First-principles data

compound  space group  case  method  remark  result
β-Si<sub>3</sub>N<sub>4</sub>(0001) with 6.0 NH<sub>2</sub>/nm² and 6.0 NH/nm²  -  band of the skeletal bend at CH bonded to two C and Hf (mixed with the bend of CH bonded to two C and Hf; 2 modes per cell) at the reacting site after the step N-H* + Hf(MeCp)2Me(OMe) → N-Hf(MeCp)2(OMe)* + CH4, 1.5 nm² cell  rev-vdW-DF2  not checked against measurements; the product may have lower forms  IR band intensity per simulation cell (electric field along the surface normal) 48 km/mol
bare W(110)  -  reaction C6H13S* + H2O → HexSH + OH* at a full inhibitor layer of hexanethiol (bound by HexSH → C6H13S* + ½ H2; 6.1 per nm²), 1.48 nm² cell, gas at 10 Pa  transition-state theory on r2SCAN+rVV10  this method missed its lab check on layers' densities and losses; a higher saddle may lie on the way; an unconfirmed saddle; includes a rearrangement of the surface; the loss may only thin the layer; the reference surface relaxed to a lower form; the saddle may be that of another motion; with estimated vibrations  log10 of the net turnover frequency in s⁻¹ at 150 °C, neglecting competing reactions -18.7; log10 of the net turnover frequency in s⁻¹ at 250 °C, neglecting competing reactions -13.6; log10 of the net turnover frequency in s⁻¹ at 350 °C, neglecting competing reactions -10.2; log10 of the net turnover frequency in s⁻¹ at 450 °C, neglecting competing reactions -7.7
elemental rhodium (Rh)  Fm-3m, no. 225  cobalt on a rhodium site at a coherent twin boundary (CTB) on (111)  RPBE on r2SCAN geometries  not checked against measurements  E<sub>seg</sub> at the site nearest the fault plane, negative for binding -0.056 eV; ΔE<sub>seg</sub> (most favorable site near the fault, negative = segregation favored) -0.039 eV
reaction Sc(Me-amd)(Cp)* → Sc(Me-amd)* + (Cp)* on Al/Sc-terminated Al3Sc(111)  -  Me-amd: N,N'-dimethylacetamidinate  RPBE//rev-vdW-DF2  DFT didn't follow the whole path  activation energy from the adsorbed reactant 1.27 eV